Calculated properties

- Ge3Si13 [Cm], In(Si) defect (site 6 of 13), substitution level 1/26: MACE-MPA-0 (machine-learned potential) energy of substitution 1.12 eV
- Sr2InSbN4 [C2/m], (100) facet, thickness t = 17.4 Å: PBE specific surface energy 1.56 J m⁻²
- w-boron nitride, (11-20) facet, thickness t = 7.6 Å: LDA E_vac − E_CBM 3.07 eV [experiment: BN (cubic, F-43m): electron affinity -0.3 eV]
- In3GaSe2S2 [P3m1]: PBE0 computed maximum bandgap in the neighbourhood of the Fermi energy 2.032 eV, computed HOMO-LUMO gap 2.032 eV
- In2GaPAs2 [P3m1], (11-20) facet, thickness t = 8.4 Å: SevenNet-0 (machine-learned potential) specific surface energy 0.45 J m⁻²
- YScInN3, thin (010)-oriented layer, ~7 Å thick, indexed on the ordered crystal's axes, outermost Y replaced by Ga: HSE06 E_vac − E_CBM 3.88 eV
- 2H-gallium monosulfide, ultrathin sheet, number of layers: 2: LDA E_vac − E_CBM 4.22 eV
- Cu4OS [P-43m]: AM05 average volume per atom 15.6 Å³ per atom